At the PET-OMat-S+D3(BJ) (machine-learned potential) level, Sb2TeSeS in C2/m shows a lowest Γ-point phonon frequency excluding acoustic modes (imaginary reported as negative) of 43.00 cm^-1.

According to HSE06+D3(BJ), C18Br6 in Fdd2 (pressurized to 4.5 GPa) has a lowest Γ-point phonon frequency excluding acoustic modes (imaginary reported as negative) of 23.16 cm^-1.

At the SevenNet-0 (machine-learned potential) level, Sn3Cu2AuPd6 in Pmmm ((010)-plane biaxial strain: -2.25%) shows a lowest Γ-point phonon frequency excluding acoustic modes (imaginary reported as negative) of 22.97 cm^-1.

According to DFT (PBEsol), HgLi2SiS3Se in Cm has a lowest Γ-point phonon frequency excluding acoustic modes (imaginary reported as negative) of 46.61 cm^-1, a relative permittivity εr (electronic contribution, averaged over directions) of 6.025 and a static refractive index n(0) averaged over directions of 2.455.

At the DFT (PBEsol) level, GeSiO4 in Cmmm (on the lattice of SnSiO4) shows a lowest Γ-point phonon frequency excluding acoustic modes (imaginary reported as negative) of 167.7 cm^-1.

At the rVV10 level, C5H4N2O2 in P21/m (at 2 GPa) shows a lowest Γ-point phonon frequency excluding acoustic modes (imaginary reported as negative) of 54.38 cm^-1.

At the MACE-MPA-0 (machine-learned potential) level, TiGe3 in Cmcm shows a lowest Γ-point phonon frequency excluding acoustic modes (imaginary reported as negative) of 63.26 cm^-1.

At the SevenNet-0 (machine-learned potential) level, GaAuSc in P-62m shows a lowest Γ-point phonon frequency excluding acoustic modes (imaginary reported as negative) of 54.90 cm^-1.

According to MACE-MPA-0 (machine-learned potential), AgHg2GaTe4 in I-4 has a lowest Γ-point phonon frequency excluding acoustic modes (imaginary reported as negative) of 28.38 cm^-1.

According to r2SCAN meta-GGA, TaO2 (tantalum(IV) oxide) in I41/a (shear strain of +4.5% between the [110] and [001] directions) has a lowest Γ-point phonon frequency excluding acoustic modes (imaginary reported as negative) of 54.75 cm^-1.

According to PET-MAD-S 1.6+D3(BJ) (machine-learned potential), AuVF6 in R-3 has a lowest Γ-point phonon frequency excluding acoustic modes (imaginary reported as negative) of 57.01 cm^-1.

At the DFT (PBEsol) level, Ba3SSe2 in P-3m1 shows a lowest Γ-point phonon frequency excluding acoustic modes (imaginary reported as negative) of 62.27 cm^-1, a relative permittivity εr (electronic contribution, averaged over directions) of 5.345, a static refractive index n(0) averaged over directions of 2.312 and a ne − no of -0.003.